Computed values

Calculations on loss of one I atom from adsorbed Al(CH3)2ClI to the surface, forming Al(CH3)2Cl* and I*, on Al-terminated CuAl2(001) (θ phase) with r2SCAN+rVV10//rev-vdW-DF2 (remark: the same calculation in rev-vdW-DF2 missed its lab check; the saddle has no imaginary mode on a rigid slab; the top lies below the separated reactants or products) yield an activation energy from the adsorbed reactant of -0.02 eV.
With transition-state theory on rev-vdW-DF2//r2SCAN+rVV10, we obtain for the reaction FC6H4NH2 → C6H5FN* + H* (by N-H scission) on bare W(110) surface (at a gas pressure of 10 Pa, in a 1.13 nm² simulation cell) (remark: this method missed its lab check on sticking probabilities) an activation energy for reaction out of the adsorbed state from the Arrhenius equation at 250 °C of 0.73 eV, a log10 of the rate constant from the adsorbed state in s⁻¹ at 250 °C of 6.5, a log10 of the reverse rate constant in s⁻¹ at 250 °C of 3.2 and a log10 of the reaction probability at 250 °C of 0.0.